| formula | space group | system | theory | calculated bandgap energy [eV] |
|---|---|---|---|---|
| InBiO2(10-10) slab | P63/mmc, #194 | 14.5 Å film | HSE | 0.00 |